HSE06 hybrid DFT gives a neutral vacancy on the Cu sublattice (V_Cu) in CdCuCsSe2 in C2/m, #12 (30-atom supercell, elemental reference states) (remark: doubtful: it includes the strain energy of another functional's geometry) a defect formation energy of 1.88 eV.
DFT-LDA gives YAM (Al2Y4O9) an energy of formation of -3.74 eV/atom.
MACE-MPA-0 (machine-learned potential) predicts that a neutral O interstitial (O_i) in Zn2CdO3 in P21, #4 (24-atom supercell, elemental reference states) has a defect formation energy of 1.37 eV.
r2SCAN meta-GGA gives a neutral vacancy on the Ir sublattice (V_Ir) in Cu3Ir2Mo3 in R32, #155 (32-atom supercell, elemental reference states) a defect formation energy of 3.14 eV.
r2SCAN+D3(BJ)-ATM predicts that O substituting for F (site 1 of 2) in Fr2KCdF6 in I4/m (1 in 18) (remark: doubtful: it includes the strain energy of another functional's geometry) has a substitution energy of 3.91 eV.
DFT (PBEsol) gives In substituting for Hg (next to 2 Se and 2 Te) in Hg3ZnSeTe3 in Pmm2 (1 in 12) a calculated gap between filled and empty levels of 0.000 eV.
HISS gives Sb substituting for Te (Sb_Te) (site 1 of 4) in Zr2HfSe2Te4 in P1, #1 (1 in every 16 substituted) a density of states within about 0.4 eV of the Fermi level of 0.140 states/eV per atom.
SOGGA gives a neutral vacancy on the Al sublattice (V_Al) (site 2 of 4) in Al7Ni5Rh2 in P2/m, #10 (periodic cell with 28 atoms) a density of states within about 0.4 eV of the Fermi level of 0.469 states/eV per atom.